DFT results

## BaSnS3 [Pnma, orthorhombic]
an estimate of the branch point (r2SCAN+rVV10) results
E_CNL − EV: 1.14 eV